Computed values

According to GGA-PBE, Cs2SeCl6 (Fm-3m) has a density of 3.05 g/cm³, an energy above competing phases of -99 meV/atom and a cohesive energy of 2.62 eV/atom.
According to r²SCAN+U, MnCoLi2O4 (#13) has a formation energy of -1.94 eV per atom.
At the r²SCAN level, EuBaO2 (#166) shows a bulk modulus of 88 GPa.
According to HSE, FeTlO2 (#155) has a net magnetic moment of 0.00 μB per atom.
According to r²SCAN, MnCs2Te3O12 (#166) has a calculated band gap of 2.00 eV.
At the r²SCAN level, Pb3Lu (#51) shows a volume of 29.0 Å³ per atom.
At the r²SCAN level, MnY4S7 (#8) shows a calculated band gap of 1.13 eV.
According to DD-r²SCANH with spin-orbit coupling, MoO3 (Cmcm) has an excess of the least direct gap over the band gap by DD-r2SCANH of 0.00 eV.